{"compound": "Ti3SiN2", "space_group": "P63/mmc", "method": "r2SCAN", "electrical resistivity of a square nanowire 8 nm wide at 300 K (r2SCAN, with any SOC correction) [μΩ cm]": 65.4, "τ_Drude (300 K, r2SCAN, SOC-corrected where applicable) [fs]": 9.2, "phonon-limited resistivity at 77 K from the Ziman formula (r2SCAN, including any spin-orbit correction) [μΩ cm]": 3.96, "r2SCAN plasma energy including any spin-orbit correction [eV]": 3.17, "(1/ρ)(dρ/dT) of the phonon-limited resistivity at 300 K in r2SCAN with any SOC correction [% per K]": 0.447, "ρ_max/ρ_min over directions (r2SCAN, SOC-corrected where applicable)": 1.24}
{"compound": "Al2GeSe", "space_group": "I-42d", "method": "Boltzmann equation in r2SCAN", "proportion of κL due to wave-like phonon tunnelling at 300 K (Boltzmann equation, r2SCAN) [%]": 1.10, "ratio of maximum to minimum directional lattice thermal conductivity at 300 K from the Boltzmann transport equation with the r2SCAN functional": 1.06, "smallest eigenvalue of the κL tensor at 300 K (r2SCAN-BTE) [W/mK]": 21.74, "r2SCAN average phonon linewidth-to-frequency ratio at 300 K [%]": 0.8, "average κL (r2SCAN, 300 K) [W/mK]": 22.6}